DFT results

Compound, Case, Method, Remark, Result
MnTa/amorphous ZrO2, -, r²SCAN, a learned potential made the glass, vacuum work function of the separated metal slab 4.049 eV; work per unit area to separate the interface without relaxation 3.563 J/m2
ScPd3(100) (Pm-3m) deposited on LaSe(100) (Fm-3m), -, r2SCAN+rVV10, -, work of separation W_sep 2.38 J/m2; minimum interfacial distance 2.52 angstrom; Φ(ScPd3) − Φ(LaSe) 2.46 eV
RhAs on β-Ga2O3(100), -, r2SCAN with HSE06 band edges, this method failed its lab check, Schottky barrier to the conduction band 1.23 eV; Schottky barrier to the valence band 2.95 eV
"a-SiO2/largely crystalline HfO2 with a layer of (B,Li)O_x, B:Li = 75:25", -, r²SCAN, a learned potential made the glass, ΔVt -0.619 V; additional thickness 1.852 angstrom; formation energy per cation from the crystalline oxide -0.177 eV
GaP(110) (F-43m) on a ZnGeAs2(110) (I-42d) substrate, -, r2SCAN+rVV10 with dielectric-dependent hybrid r2SCAN band edges, not checked against measurements, valence-band offset (GaP minus ZnGeAs2) -0.65 eV; conduction-band offset (GaP minus ZnGeAs2) 0.68 eV
NbPt2/Cd2SeTe(001) interface, -, r2SCAN with HSE06 band edges, this method failed its lab check, Schottky barrier to the conduction band 0.24 eV; Schottky barrier to the valence band 0.85 eV
Ti2N(110) (P42/mnm) deposited on TiW(110) (Fd-3m) [bcc (110)], -, r2SCAN+rVV10, -, work of separation W_sep 4.10 J/m2; minimum interfacial distance 2.09 angstrom; Φ(Ti2N) − Φ(TiW) -0.93 eV
TiCr2/AlGaSb2(001) interface, -, r2SCAN with HSE06 band edges, this method failed its lab check, Schottky barrier to the conduction band 0.60 eV; Schottky barrier to the valence band 0.25 eV
1L-MoSe2/Pd(100), -, r2SCAN+rVV10 with HSE06 band edges, "this method failed a lab check: a barrier's change between two contacts, against spectra", Schottky barrier to the conduction band 1.00 eV; Schottky barrier to the valence band 0.805 eV
Al(111) on SrF2(110) (fluorite structure), -, r2SCAN+rVV10 with HSE06 band edges, -, Schottky barrier to the conduction band 2.76 eV
Ca(111) on WSi2(110) (molybdenum disilicide structure), -, r2SCAN+rVV10, this method failed its lab check, work of separation W_sep 2.17 J/m2; work of adhesion (limited to the metal's work of cohesion) 1.12 J/m2; Young contact angle θ_Y 0 °
Hf2Si/Ga2AsP(110) interface, -, r²SCAN, -, interfacial energy per unit area (γ_int) 0.75 J/m2
W(110) (Im-3m) deposited on Si2N2O(110) (Cmc21), -, r2SCAN+rVV10, -, minimum interfacial distance 2.22 angstrom; interface dipole potential 0.26 eV
HfGe2/AlN(10-10) interface, -, r²SCAN, -, interfacial energy per unit area (γ_int) 1.70 J/m2
LaOCl(001) (P4/nmm) deposited on 1L-WSe2, -, r2SCAN+rVV10, this method missed its lab check, normal component of the film's electronic dielectric tensor 3.95
PtSeS/MoTeS vdW heterojunction, -, HSE06 with r2SCAN's spin-orbit shift, -, calculated band gap E_g of MoTeS 1.490 eV; calculated band gap E_g of PtSeS 2.111 eV
amorphous Mg0.7Ti0.3O0.95N0.24 deposited on GaN, -, dielectric-dependent PBE0, a learned potential made the glass, calculated E_g of the dielectric 4.745 eV
NbY/amorphous ZrO2, -, r2SCAN with HSE06 band edges, a learned potential made the glass; doubtful, Schottky barrier to the valence band 4.301 eV
"crystalline MoWC2/amorphous HfO2, interfacial oxygen 7 nm⁻²", -, r²SCAN, a learned potential made the glass, vacuum work function of the separated metal slab 5.817 eV
WSe2(0001) (P63/mmc) on an InGaO3(0001) (P63/mmc) substrate, -, r2SCAN+rVV10 with HSE06 band edges, -, valence-band offset (WSe2 minus InGaO3) 2.67 eV; conduction-band offset (WSe2 minus InGaO3) 0.79 eV
RbLuO2(10-11) (R-3m) deposited on TiNb3O6(10-11) (R-3), -, r2SCAN+rVV10, -, work of separation W_sep 2.26 J/m2; minimum interfacial distance 1.82 angstrom; interface dipole potential -3.75 eV
YF3(010) (Pnma) deposited on RbLaO2(10-14) (R-3m), -, r2SCAN+rVV10, -, work of separation W_sep 0.77 J/m2; minimum interfacial distance 2.12 angstrom; interface dipole potential 2.49 eV
crystalline Ta3WN4 on amorphous ZrO2, -, r²SCAN, a learned potential made the glass; this method failed its lab check, "Φ_m,eff 4.167 eV"
Ni3Se2(10-11) (R32) deposited on CoSi(110) (P213), -, r2SCAN+rVV10, -, work of separation W_sep 1.85 J/m2; minimum interfacial distance 2.26 angstrom; Φ(Ni3Se2) − Φ(CoSi) -0.48 eV
Mg in place of Ga or In at the interface of In0.5Ga0.5P on GaAs(001), 1.56×10¹⁴ per cm², r²SCAN, -, energy for In-site substitution in the In0.5Ga0.5P interior with respect to the main interfacial site 0.27 eV; energy for Ga-site substitution in the In0.5Ga0.5P interior with respect to the main interfacial site 0.13 eV
Bi(01-12) (R-3m) deposited on ZnSiN2(010) (Pna21), -, r2SCAN+rVV10, this method failed a lab check: work of separation, work of separation W_sep 0.57 J/m2
HfPt on amorphous ZrO2, -, r²SCAN, a learned potential made the glass, vacuum work function of the separated metal slab 3.719 eV; work per unit area to separate the interface without relaxation 4.070 J/m2
"Mg-for-Ga substitution at the Pt/GaAs interface, Pt(001) on GaAs(001)", 1.56×10¹⁴ per cm², r²SCAN, the Fermi level reaches a band edge; an idealized interface; this method failed its lab check on Si and Ge, change in electron barrier height upon doping 0.34 eV
Pnnm InS(010) on Fd-3m C(111), -, r2SCAN+rVV10, -, minimum interfacial distance 1.84 angstrom
YAlO3(110) (Pnma) on an InF3(0001) (R-3c) substrate, -, r2SCAN+rVV10 with HSE06 band edges, -, valence-band offset (YAlO3 minus InF3) 2.21 eV; conduction-band offset (YAlO3 minus InF3) 3.13 eV
"LuSi/Si(001) interface, with La segregated at the interface", -, r²SCAN, -, interfacial energy per unit area (γ_int) 0.74 J/m2
TiC(100) (Fm-3m) deposited on Sr(0001) (P63/mmc), -, r2SCAN+rVV10, -, work of separation W_sep 1.52 J/m2; minimum interfacial distance 2.66 angstrom; Φ(TiC) − Φ(Sr) 1.81 eV